| crystal | space group | system | method | remark | result |
|---|---|---|---|---|---|
| B2Al2PSb2As | C2 | - | hybrid DFT (HSE06) | - | calculated smallest direct gap 0.942 eV |
| hexagonal In2C | No. 194 | - | TM | - | density of states within about 0.2 eV of the Fermi level 0.103 states/eV per atom |
| monoclinic AlGa2P2Sb | No. 8 | ε_biax = +2% in the (100) plane | DFT (r2SCAN) | doubtful | static permittivity 12.6 |
| monoclinic MgLi2SiSSe3 | No. 8 | - | HSE12 | - | calculated smallest direct gap 3.899 eV |
| orthorhombic Zr3NbTi4Ge4 | No. 38 | - | PET-OMat-S (machine-learned potential) | - | transverse speed of sound in a polycrystal 3.157 km/s; elastic Debye temperature 401.7 K |
| ilmenite-type ZnGeO3 | - | - | PET-OMat-S (machine-learned potential) | - | volume 10.3 Å³ per atom |
| tetragonal PdCuAl2 | No. 123 | - | rMS-RPBEl | - | density of states within about 0.2 eV of the Fermi level 0.209 states/eV per atom; mean Fermi velocity 11.04 10⁵ m/s |
| monoclinic SbFeO3 | No. 6 | - | LAK | not the ground state; doubtful: it includes the strain energy of another functional's geometry | energy of formation -1.58 eV per atom |